1. hexagonal Mg₃Sb₂S (P6̄m2, No. 187): rev-vdW-DF2 atomic volume 28.8 Å3/atom
2. Mo6CrRe2C9 (P-62m): r²SCAN crystal density 10.20 g cm⁻³, signed distance to the hull of all other phases (positive above) 25 meV atom⁻¹, cohesive energy 6.81 eV atom⁻¹, electronic density of states at the Fermi level N(EF) 0.17 per eV per atom